Formula; Space group; Theory; Largest lasting magnetic moment of any d shell in the paramagnetic regime [Bohr magnetons]; Maximum equal-time d-shell moment [Bohr magnetons]; Quasiparticle mass enhancement
Nb2PtAu; Cmmm; PBEsol+DMFT; 0.115; 1.740; 1.102
Ti4InC2As; P-6m2; PBEsol+DMFT; 0.069; 1.562; 1.104